We ran r²SCAN+rVV10 on the band of the O-H stretch of weakly hydrogen-bonded OH bonded to Si (the higher in wavenumber of 2 such; 3 modes per cell) at the reacting site before the step O-H* + RuCpEt(CO)2 → O-Ru(C5H5)(CO)2* + C2H6 on α-cristobalite SiO2(101) with 4.9 single silanols per nm² (1.6 nm² cell) and found that its mean length of the bonds involved in the stretch is 0.964 Å, its Cartesian interatomic force constant along the bond is 48.9 eV/Å² and its H-bond length d(H···O) is 2.55 Å.